formula  space group  functional  mh* (harmonic average over directions) [m_e]
ZnCd4Se3S2  C2, No. 5  PBEsol+D3(BJ)  0.224